Simulation summary

* Pd₃Ti₅ (space group P4/mmm): vdW-DF2 computed band-gap energy 0.00 eV
* AlCu₅AgPt (space group R3m), (112̄0) slab, 6.2 Å thick film: r2SCAN meta-GGA computed band-gap energy 0.00 eV
* Pt₃BaAs (space group Cmcm), (100) slab, 12.7 Å thick film: HSE12s computed band-gap energy 0.00 eV
* PtSr₂Ba₃, thin film exposing the (100) face, roughly 9 angstroms thick, using the ordered phase's crystallographic axes, outermost barium atoms replaced by calcium: DFT (PBEsol) computed band-gap energy 0.00 eV
* AlCu₂Ta (space group P4mm), (110) slab, 9.9 Å thick film: HSE06 hybrid DFT computed band-gap energy 0.00 eV
* Al₂GaSe₃ (space group C2/m): r2SCAN+D3(BJ) computed band-gap energy 2.10 eV
* MnSrSb₂ (space group P4/nmm), (101) slab, 8.1 Å thick film: HSEsol (remark: not the ground state) computed band-gap energy 0.00 eV
* BaMnAs2O8 (space group C2/m): r2SCAN meta-GGA (remark: not the ground state) computed band-gap energy 1.84 eV